Calculated properties

Formula & Case & Functional & Remark & Result \\
\hline
amorphous InGaZnO4 (cooled at 3 K/ps) & O atom (bonded to 2 Ga and 2 Zn; 3.24 Å from the defect) at an O vacancy (charge 0; the missing O was bonded to 2 Ga and 1 Zn; nearest metals Zn at 1.4 Å, Ga at 1.6 Å, Ga at 2.6 Å, Ga at 3.2 Å and Zn at 3.5 Å) & LAK on r2SCAN geometries & such values missed their lab check; a learned potential made the glass & ¹⁷O NMR quadrupolar coupling parameter C_Q -2.53 MHz \\
Pd(O$_{2}$CH)(g) + e⁻ → Pd(g) + O$_{2}$CH⁻(g) & - & r2SCAN-D4//ωB97X-D3(BJ) & not checked against measurements & thermochemical onset at 0 K -0.07 eV \\
hydroxylated (-111) surface of monoclinic HfO$_{2}$ with 2.3 terminal and 2.3 bridging OH groups per nm² & Cl atom (in Cl4Mo; bonded to Mo) of the adsorbed product of the step O-H* + MoCl5 → O-MoCl4* + HCl, coverage 0.76 × 10¹⁴ cm⁻² & r2SCAN ΔSCF on r2SCAN+rVV10 geometries & its lab check passed, but had no case like this; the product may have lower forms & Cl 2p3/2 BE (vs. E$_{vac}$ of the adsorbate-free surface, one-point calibration to experiment) 203.30 eV \\
beta-trisilicon tetranitride & Fe interstitial defect ($\mathrm{Fe_{i}}$), charge +2, spin 2, about Ci symmetry, nucleus: Si with 4 N at 1.72 to 1.78 Å, 3.47 Å from the atom with the most spin, mean of 2 alike, the 2nd highest in isotropic coupling's size of 3 such & HSE06 & the isotropic part lacks core polarization & ²⁹Si A-tensor principal component of least magnitude -0.07 MHz; intermediate-magnitude principal value of the ²⁹Si hyperfine tensor 0.08 MHz; largest-magnitude principal component of A(²⁹Si) -1.08 MHz \\
layered hexagonal (held flat) GaN with Y on 33.3% of the cation sites & clamped to the wurtzite phase's (0001) plane at +1% biaxial strain, one quasi-random Ga32Y16N48 cell & r2SCAN+rVV10 & the same calculation in HSE06 missed its lab check & calculated energy gap (counting any defect levels) 1.82 eV \\
Ga vacancy containing 2 extra H near the interface of an amorphous SiO$_{2}$ film on amorphous InGaZnO$_{4}$ & 2.6 Å from interface 1 on the amorphous InGaZnO$_{4}$ side & HSE06 & one site in one model; a metastable level; includes a wider rearrangement of the stack; an unsure charge correction; this method missed its lab check & trap energy E$_{T}$ − E$_{V}$ for the +4/+3 transition, with respect to the a-InGaZnO$_{4}$ valence band 1.39 eV \\
amorphous In-Ga-Zn oxide (In:Ga:Zn = 3:2:1) & O atom (bonded to 1 In and 2 Ga; 3.56 Å from the defect) at an O vacancy holding one H (charge -1; as H on metal; the missing O was bonded to 2 In and 1 Zn; nearest metals In at 2.0 Å, Zn at 2.3 Å, In at 2.5 Å, Ga at 2.8 Å and Ga at 3.4 Å) & r2SCAN & such values missed their lab check; a learned potential made the glass; it may ionize in a larger cell; metals trap two of the electrons, and in HSE06 such forms are almost never as stable as charge +1 & ¹⁷O NMR quadrupolar coupling parameter C_Q 5.53 MHz; quadrupolar asymmetry parameter η$_{Q}$ 0.17 \\
clean TiN(100) versus amorphous SiO$_{2}$ with a surface OH density of 4.1 per nm² & initial uptake of tricarbonyl(trimethylenemethane)ruthenium after the inhibitor hexanethiol (100 Pa; a full layer wherever it stays), precursor pressure at the surface 10 Pa & transition-state theory on r2SCAN+rVV10 (no better than guessing on published processes) & this method missed its lab check on sticking probabilities; first steps on ideal surfaces, not a film's selectivity; one patch of a glass that a learned potential made; the limits are for a further step that takes 1 s or no time; the reference surface relaxed to a lower form; the slab has a lower form; this approach missed its lab check on selectivity; uptake on TiN(100) may be too low & lower bound of log10 of the TiN(100)-to-SiO$_{2}$ uptake-rate ratio at 250 °C -61.7; lower bound of log10 of the TiN(100)-to-SiO$_{2}$ uptake-rate ratio at 350 °C -51.9; upper bound of the log10 uptake-rate ratio of TiN(100) to SiO$_{2}$ at 250 °C -60.2; upper bound of the log10 uptake-rate ratio of TiN(100) to SiO$_{2}$ at 350 °C -48.6 \\
hydroxylated wurtzite ZnO(0001) (5.6 bridging OH/nm²) & C atom (in CH3O3S; bonded to 3 H and S) of the adsorbed product of the step OH* + MeSO3H → O3SMe* + H2O, coverage 0.92 × 10¹⁴ cm⁻² & PBEsol ΔSCF on r2SCAN+rVV10 geometries & not checked against measurements; the slab has an unscreened polarization field; the product may have lower forms & C 1s BE shift relative to C coordinated to 3 H and one S in methanesulfonic acid (MSA) vapor -2.13 eV \\
In$_{0.5}$Ga$_{0.5}$P/GaAs(001) with the In$_{0.5}$Ga$_{0.5}$P coherently strained to the substrate & mean line of the regular As atoms inside the GaAs in a stack & PBEsol ΔSCF on HSE06 geometries & one small model of the interface; the alloy is an ordered stand-in & As 3d binding energy relative to gas-phase AsH$_{3}$ (solid referenced to the GaAs valence band maximum, gas to the vacuum level) -7.94 eV \\
rutile-structured TiO$_{2}$ with 2 aluminum substituted for titanium and 1 missing oxygen atom per 16 formula units & lowest-energy config. found, fully strained (101) epi film on RuO$_{2}$, SG P1, ideal rutile a, b, c axes & PBEsol & the same calculation in PBEsol on the r2SCAN+rVV10 structure missed its lab check; the rutile cell can't hold a distortion that may lower it; for one orientation of the dopants & optical dielectric constant along the a axis 6.35; optical dielectric constant along the b axis 6.17; ε$_{∞}$ (E ∥ c) 7.64 \\
adsorbed HCOOH on bare Ru(0001) & coverage 0.99 per nm², reacted: split into CHO2 (on Ru) and H (on Ru), 1 C-H bond opened & rev-vdW-DF2 & the same calculation in r2SCAN+rVV10 missed its lab check; other products may be lower & E$_{ads}$ for reactive adsorption from the gas phase (negative if exothermic) -1.37 eV \\
Si(111), with one CH3 on each top Si atom & etch step (*Si)3Si(CH3) + HF(g) + H2O(g) → (*Si)2SiF(CH3) + *SiH + H2O(g) (HF breaking the Si-Si back bond, with H2O as the proton's relay), 1.15 nm² cell & transition-state theory on HSE06-D3(BJ)//r2SCAN+rVV10 with a ωB97M-V cluster correction & r2SCAN+rVV10 missed its lab check on barriers & log10 of the forward rate constant (s⁻¹) at 25 °C, starting from the adsorbed reactant -45.5; log10 of the forward rate constant (s⁻¹) at 250 °C, starting from the adsorbed reactant -21.9; log10 of the forward rate constant (s⁻¹) at 600 °C, starting from the adsorbed reactant -9.5 \\
hydroxylated α-Al2O3(0001), with 15.3 bridging OH per nm² & band of the O-H stretch of hydrogen-bonded OH bonded to two Al (the 2nd highest in wavenumber of 4 such; 3 modes per cell) at the reacting site before the step O-H* + O-MoF5* → (O)2MoF4* + HF (earlier: MoF6 binds at O-H and loses F as HF), 1.4 nm² cell & PBEsol & not checked against measurements; rough, from few k-points & IR band intensity per simulation cell (sum over both field directions parallel to the surface) 160 km/mol \\
a-In–Ga–Zn–O with cation ratio In:Ga:Zn = 2:1:3 & O atom (bonded to 2 In and 1 Ga; to 3 In and 1 Ga without the defect; 3.45 Å from the defect) at an O vacancy holding one H (charge +1; as H on metal; the missing O was bonded to 1 In and 2 Zn; nearest metals Zn at 2.0 Å, Zn at 2.2 Å, In at 2.5 Å, Zn at 3.0 Å and In at 3.1 Å) & HSE06 on r2SCAN geometries & such values missed their lab check; a learned potential made the glass & ¹⁷O NMR quadrupolar coupling parameter C_Q -3.31 MHz \\
a free-standing (010) film of 6 cation layers cut from monoclinic (P21/c) ZrO2 & 1×2 cell, bare & r2SCAN+rVV10 & not checked against measurements; the k-mesh can miss a band edge & mean electron affinity χ of the two faces, referenced to the bulk conduction band minimum 3.94 eV \\
Co at the Cu(111)/β-Si$_{3}$N$_{4}$(0001) coincidence interface & 1 solute per 0.50 nm², 9:1 surface unit cell match, twist angle 0°, Si$_{3}$N$_{4}$ strain -0.3% and -0.3% & PBEsol & the same calculation in r2SCAN missed its lab check; an idealized interface, with no sites tried inside the Si3N4; the conductor would break within itself first; the fracture surfaces are metastable; includes a transfer of charge that parted faces wouldn't have & Rice-Wang strengthening energy per solute atom (positive = strengthening, negative = embrittling), solute remaining on the Si$_{3}$N$_{4}$ surface 0.54 eV \\
CH$_{2}$NC(ads) → CHNC(ads) + H(ads) on CoSi(100) with mixed Co/Si termination & - & r2SCAN+rVV10//rev-vdW-DF2 & the same calculation in rev-vdW-DF2 missed its lab check; the slab's lower magnetic state isn't used & activation energy (E$_{a}$) relative to the adsorbed reactant state 0.43 eV \\
amorphous Ga2O3 & Ga atom (neighbours O at 1.82, 1.84, 1.89 and 1.91 Å; H at 1.79 Å; nearest metal Ga at 3.05 Å; 1.79 Å from the defect) at interstitial H (charge 0; as H on metal; nearest metals Ga at 1.8 Å, Ga at 2.5 Å, Ga at 2.5 Å, Ga at 2.8 Å and Ga at 3.0 Å) & HSE06 on r2SCAN geometries & a learned potential made the glass; this form is never the stable one in HSE06 & s-orbital spin population in the atom's PAW sphere -0.011 electrons; p-projected spin density integrated over the atomic PAW sphere 0.001 electrons; d component of the site-projected spin magnetisation (PAW sphere) 0.026 electrons \\
atomic H adsorbed on TiN(111), with a full layer of O in the places of the next N & coverage of 1.08 × 10¹⁴ cm⁻² & rev-vdW-DF2 & not checked against measurements; an idealized termination & adsorption energy, negative when adsorption is favourable -2.49 eV; adsorption energy referenced to half a gas-phase H$_{2}$ molecule -0.06 eV \\
NH$_{4}$⁺-assisted cleavage by F⁻ of the Si–O bond in a SiF$_{3}$-OSiH$_{3}$ cluster representing SiO$_{2}$ in water & 3 additional explicit water molecules, 1 M preassociated etchant, associative pathway & DLPNO-CCSD(T)/CBS//B3LYP-D4 plus ωB97M-V/SMD solvation & this method missed its lab check & relative Gibbs energy of the pre-reactive complex (25 °C, separated reactants as zero) 37.4 kJ mol⁻¹; G(first intermediate, adduct) − G(separated reactants) at 25 °C -22.5 kJ mol⁻¹; ΔG of TS2 vs. separated reactants (Si–O formation, 25 °C) -5.2 kJ mol⁻¹; ΔG(separated reactants → adduct Int2) at 25 °C -15.6 kJ mol⁻¹; G$_{rel}$ of the 3rd TS (3 H transfers, T = 25 °C, separated reactants as reference) 27.1 kJ mol⁻¹; ΔG(INT3, adduct) vs. separated reactants at 25 °C 8.9 kJ mol⁻¹ \\
wurtzite-type Ga$_{0.75}$Sc$_{0.25}$N containing O at 6.25% of anion sites and charge-balancing cation vacancies at 2.08% of cation sites & fully relaxed, one Ga$_{35}$Sc$_{12}$N$_{45}$O$_{3}$ SQS, uniform switching through the layered hexagonal (P6_3/mmc) structure & r2SCAN & - & spontaneous polarization P$_{s}$ (half the switched charge along c) 116.9 μC cm⁻² \\
gas-phase conversion of SiH$_{2}$I$_{2}$ to SiH$_{2}$ClI via protonolysis by HCl with release of HI & - & ωB97X-D3(BJ) & - & ΔS of reaction at 1 bar and 298 K 7.3 J/(mol K); zero-point energy correction to the reaction enthalpy -1.4 kJ mol⁻¹ \\
the gas-phase dissociation GeH3(SiMe3) → GeH2(SiMe3) + H & - & ωB97M-V//ωB97X-D3(BJ) & not checked against measurements & BDE(0 K) 3.42 eV \\